Calculated properties

the transition state of the gas-phase protolysis Nb(N(CH3)2)5 + H2O2 → Nb(N(CH3)2)4(OOH) + HN(CH3)2, singlet path
functional: ωB97X-D3(BJ)
imaginary frequency magnitude: 800 cm⁻¹
Hirshfeld charge of the first reactant fragment: 0.12 e

nitrogen on the oxygen site near the interface of a-SiO2 on a-InGaZnO4, site with 1 Ga, 1 In and 2 Zn neighbors in amorphous InGaZnO4, 3.0 Å away from interface 1
functional: HSE
remark: one site in one model; a metastable level; includes a wider rearrangement of the stack; not converged with the cell's size; its depth differs with its charge; this method missed its lab check
defect level (+2/+1) above EV of a-InGaZnO4: 1.24 eV
conduction band minimum of amorphous InGaZnO4 minus the (+2/+1) charge transition level: 1.39 eV
defect level (+2/+1) above EV of a-SiO2: 1.61 eV
conduction band minimum of amorphous SiO2 minus the (+2/+1) charge transition level: 5.86 eV

W(110), with half a layer of O in threefold hollows (2×1), Zn atom (in C2H5Zn; bonded to C, and to 3 W of the surface) of the adsorbed product of the step ZnEt2 → ZnEt* + Et*, coverage 0.88 per nm²
functional: r²SCAN ΔSCF on r²SCAN+rVV10 geometries
remark: not checked against measurements; the product may have lower forms
work-function-corrected Zn 2p3/2 core-level shift relative to Zn bonded to 2 C in gaseous ZnEt2 (adsorbate-free surface Φ added): -1.96 eV
initial-state part of the Zn 2p3/2 shift (relative to Zn bonded to 2 C in gaseous ZnEt2, after adding the adsorbate-free surface's work function): 1.12 eV
final-state (screening) part of the Zn 2p3/2 shift (relative to Zn bonded to 2 C in gaseous ZnEt2, after adding the adsorbate-free surface's work function): -3.08 eV

p-OSG (SiCOH) with 2 CH3 per 3 Si (cell composition Si27C18O45H54), reaction Si-O + CH3OH → Si-OCH3 + H-O of one molecule with one Si-O bond, at one 1.63 Å bond picked for a low product, with the attacked Si bonded to 3 O and 1 C, and the leaving O to 2 Si at an angle of 138° to the bond, at the transition state
functional: r²SCAN+rVV10
remark: the glass is a bond-switching model; the highest of 2 saddles; a higher saddle may lie on the way
imaginary-mode wavenumber with the rest of the host held rigid: 229 cm⁻¹
Si–O distance (attacked atom to leaving atom): 1.84 Å
r(Si_attacked–O_molecule): 1.83 Å
O(molecule)–H(transferred) distance: 1.41 Å
distance between the leaving O and the transferred H: 1.07 Å

surface step SiH3N(CH3)2* → N(CH3)2* + SiH3* on Si-terminated C54-TiSi2(111) with a preadsorbed CH3 coverage of 8.8 nm⁻², A = 1.36 nm²
functional: RPBE//rev-vdW-DF2
remark: the barrier may be far too high, as the path may not begin at the reactant's lowest pose; the surface itself rearranges; the layer rearranges into a higher form than its reference, and a lower one may exist; may include a further rebuilding of the surface; the barrier may be far too high, as the top wasn't joined to the reactant; no saddle, as the path falls straight to the products
energy of the highest point on the proposed path relative to the gas-phase reactant: 3.94 eV

gas-phase Rh(C2H4)2(acac) + HF oxidative addition yielding RhH(C2H4)2(acac)F, acac: acetylacetonate
functional: r²SCAN-D4//ωB97X-D3(BJ)
remark: the same calculation in ωB97M-V missed its lab check on transition metals' reaction enthalpies
ΔH of reaction at 298 K: 45.5 kJ mol⁻¹

β-phase ZrF4(100) with a single added ZrF4 unit, reaction Zr(CF3COO)3* + F* + CF3COOH(g) → Zr(CF3COO)4* + HF(g) at the added Zr atom (originally bonded to 6 F), cell area 1.54 nm²
functional: r²SCAN+rVV10
remark: not checked against measurements; a state may be metastable
reaction energy of the ligand's uptake: 0.16 eV

bare monoclinic HfO2(-111), one impact of a neutral 50 eV Ar atom, incident at 55° from the normal, on a line that passes 1.49 Å from O 0.6 Å below the top and 0.70 Å from Hf 0.9 Å below the top, slab at 0 K
functional: RPBE on r²SCAN geometries
remark: not checked against measurements; one trajectory, not a mean
post-impact energy of the relaxed slab and all species leaving it, kinetic energy excluded, with respect to the original slab and the isolated projectile: 2.02 eV

amorphous InGaZnO4, reaction Zn-O + HBr → Zn-Br + H-O of one molecule with one Zn-O bond, at one 2.05 Å bond picked for a low transition state, with the attacked Zn bonded to 4 O, and the leaving O to 2 Ga and 2 Zn at angles of 99°, 113° and 126° to the bond
functional: r²SCAN+rVV10
remark: this method missed its lab check on reaction energies; a learned potential made the glass; other bonds change too; the search is unsure in glasses with a metal; the molecule falls apart with no barrier
Gibbs free energy of reaction at 25 °C with each gas at 1 bar: 0.43 eV
Gibbs free energy of reaction at 400 °C with each gas at 1 bar: 1.02 eV
Gibbs free energy of reaction at 900 °C with each gas at 1 bar: 1.79 eV

ScAl7N8 in Cm, Au on Sc's site, an ordered alloy
functional: r²SCAN with HSE06 band edges
remark: the carriers may be the host's own; a charge may not be stable
most positive stable charge state: 2 e

amorphous In-Ga-Zn-O (In:Ga:Zn = 1:3:2), O atom (bonded to 3 Ga and 1 Zn; to 2 Ga and 1 Zn without the defect; 2.45 Å from the defect) at interstitial H (charge -1; as H on metal; nearest metals Ga at 1.8 Å, Zn at 1.8 Å, Zn at 2.8 Å, In at 2.9 Å and Ga at 3.1 Å)
functional: r²SCAN
remark: such values missed their lab check; a learned potential made the glass; usually not the lowest form at this charge
electric quadrupole coupling constant C_Q of the O-17 nucleus: 3.64 MHz
electric field gradient asymmetry parameter: 0.42

substrate-free Hf0.5Zr0.5O2 film with a thickness of 8 cation layers, cut parallel to the (101) plane of the polar Pca21 crystal, polar axis along c, alternating Hf/Zr layers, 1 extra O per 37 Å² on each face, bound as peroxide
functional: r²SCAN+rVV10
remark: not checked against measurements; it may have no barrier to the lower form; only metastable
mean cation Bader charge QB in cation layer 7 from the positively polarised surface: 2.65 e
mean cation Bader charge QB in cation layer 8 from the positively polarised surface: 2.60 e

α-Al2O3, hafnium–zinc complex (Hf_Al–Zn_Al), charge +1, spin 1/2, about C1 symmetry, nucleus: Zn with 6 O at 1.91 to 2.19 Å, part of the defect, 1.95 Å from the atom with the most spin
functional: r²SCAN on HSE06 geometries
remark: HSE06, which gave the structure, may spread the hole too far; the isotropic part lacks core polarization
a_iso(⁶⁷Zn): -48.2 MHz
b(⁶⁷Zn) (hyperfine convention A∥ = a + 2b): 15.5 MHz

clean rutile TiO2(110), C atom (in C2H6Al; bonded to 3 H and Al; C-Al 1.95 Å) of the adsorbed product of the step AlMe3 → AlMe2* + Me*, at a coverage of 0.87/nm²
functional: PBEsol ΔSCF on r²SCAN+rVV10 geometries
remark: its lab check passed, but had no case like this; the product may have lower forms
C 1s BE (vs. E_vac of the adsorbate-free surface, one-point calibration to experiment): 288.50 eV

S-covered Ru(10-10) at a coverage of 8.7 S atoms/nm², starting from the clean surface, cell area 0.92 nm²
functional: r²SCAN+rVV10
remark: from a provisional projection; r2SCAN+rVV10's magnetism here may be an artefact
baseline mean ICOHP per surviving Ru–Ru back bond, prior to modification, surface Ru that goes on to bond 1 added S: -1.56 eV
final-state average ICOHP of the unbroken back bonds to Ru of surface Ru atoms having 1 added S neighbors: -1.49 eV

Si vacancy with added 2 H near the interface of pseudomorphic Si0.5Ge0.5 on Si(001), 3.4 Å on the silicon side of interface no. 1
functional: HSE
remark: one site in one model; not checked against measurements
reaction energy ΔE of passivation by atom exchange with H2 molecules, for a Fermi level in the middle of the Si0.5Ge0.5 band gap (ΔE < 0 if exothermic): -1.41 eV

amorphous Ga-Zn-O with Ga:Zn = 1:2, Zn atom (bonded to 4 O; to 5 O without the defect; 3.77 Å from the defect) at an O vacancy holding two H (charge 0; as two H on metals; the missing O was bonded to 1 Ga and 3 Zn; nearest metals Ga at 1.8 Å, Zn at 2.1 Å, Zn at 2.2 Å, Zn at 3.1 Å and Zn at 3.2 Å)
functional: HSE06 on r²SCAN geometries
remark: such values missed their lab check; a learned potential made the glass; includes a lasting rearrangement of the glass
⁶⁷Zn quadrupolar coupling constant C_Q: -17.2 MHz

gaseous SiCl3(acac), name: (acetylacetonato)trichlorosilane
functional: G0W0@ωB97X-D3(BJ)//ωB97X-D3(BJ)
ionisation energy of occupied level 13, counted from the highest, degenerate levels grouped: 14.7 eV
ionisation energy of occupied level 14, counted from the highest, degenerate levels grouped: 15.2 eV
ionisation energy of occupied level 15, counted from the highest, degenerate levels grouped: 15.9 eV
ionisation energy of occupied level 16, counted from the highest, degenerate levels grouped: 16.0 eV
ionisation energy of occupied level 17, counted from the highest, degenerate levels grouped: 16.2 eV
ionisation energy of occupied level 18, counted from the highest, degenerate levels grouped: 16.6 eV

Cl-doped 2H-WS2 (P63/mmc) with 2.08% of S sites substituted (7.7×10²⁰ cm⁻³), bulk layered crystal, periodic neutral dopants, undoped r2SCAN+rVV10 lattice, site symmetry 3m, no SOC
functional: r²SCAN on r²SCAN+rVV10 geometries
remark: not checked against measurements; another form is close in energy, and other methods may prefer it
electron–dopant coupling strength (RMS matrix element × cell volume, Δk = 0.66 Å⁻¹, 0.00 eV from the CB edge): 45 eV Å³

manganese diffusion along the CSL heterointerface of Cu(111) and O-terminated α-phase Al2O3(0001), 13:4 supercell match, relative rotation 13.9°, with the strain (-4.2% and -4.2%) applied to Al2O3
functional: RPBE
remark: the same calculation in r2SCAN missed its lab check; an idealized interface
relative energy of substitutional Mn, referenced to the most stable Mn state there: 0.26 eV

Wulff shape of zinc blende (F-43m) ZnO, with water at a chemical potential of -1.0 eV from a free molecule's energy at 0 K, built from the faces (110)
functional: r²SCAN+rVV10
remark: not checked against measurements
A_(110)/A_tot: 100 %

pristine Rh(111), Ni atom (in C3NiO3; bonded to 3 C, and to 3 Rh of the surface) of the adsorbed product of the step Ni(CO)4 → Ni(CO)3* + CO*, at a coverage of 1.01/nm²
functional: RPBE ΔSCF on r²SCAN+rVV10 geometries
remark: its lab check passed, but had no case like this; its calibration, in a metal, may not carry over; the product may have lower forms; less sure for a transition metal in a compound
BE(Ni 2p3/2) relative to the Fermi edge with single-line experimental calibration: 853.05 eV

hydroxylated monoclinic ZrO2(001), with 7.5 bridging OH per nm², O atom (in C2H3O2; bonded to C, and to Zr of the surface) of reacted acetic acid (split into C2H3O2 (on Zr) and H (on O)), coverage 0.93 per nm²
functional: PBEsol ΔSCF on r²SCAN+rVV10 geometries
remark: its lab check passed, but had no case like this; other products may be lower
O 1s BE (vs. E_vac of the adsorbate-free surface, one-point calibration to experiment): 536.64 eV
O 1s binding energy shift relative to the substrate peak: 1.51 eV

metathesis reaction BBr2CH2CH3 + Zn(C2H5)2 → BBr(CH2CH3)2 + Zn(C2H5)Br in the gas phase
functional: r²SCAN-D4//ωB97X-D3(BJ)
remark: not checked against measurements
ΔH of reaction at 298 K: -118.2 kJ mol⁻¹